Mo₂ZnC [P-6m2]; DFT-HSE06; ΔEf 0.1 eV per atom
Mg₄ZnCdS₆ [C2/m]; r2SCAN+D4; calculated band gap 2.2 eV
LaPtSb [P6₃/mmc]; DFT-PBEsol; volume 25 Å^3/atom
L21 MnIr₂Al; DFT (LDA); magnetization M 1.0 Bohr magnetons per atom
FrNa₂AsS₄ [I-42m]; DFT-r2SCAN; lattice constant a 7.239 Å; lattice parameter c 8.911 Å; mass density 3.358 g/cm^3; mean distance to the closest neighbouring atom 2.516 Å
W [Pm-3n], -1.2% biaxial strain in the (110) plane; MACE-MPA-0 (machine-learned potential); lowest zone-center optical phonon frequency (negative if imaginary) 77.60 1/cm
Ba5SSe4 [Immm]; DFT (LDA); directionally averaged hole effective mass (harmonic mean) 0.436 m₀
Sr₂Cu₂GeSi [P4mm]; DFT-HSE06 (remark: doubtful: it includes the strain energy of another functional's geometry); ΔEf -0.3 eV per atom